First-principles data

| Formula | Symmetry | Functional | Electronic DOS at the Fermi energy [per eV per atom] |
|---|---|---|---|
| Y2Ni4Al5 | No. 69 | r2SCAN | 0.39 |